Calculated properties

Calculations on MoSnPtS₆ in Cm with r²SCAN yield an electronic density of states near the Fermi level (within about 0.2 eV) of 0.293 states/eV per atom.

Calculations on Sr₂Au₂CoO₂S₂ in I4/mmm with HISS (remark: doubtful) yield a V/N of 17 A^3/atom.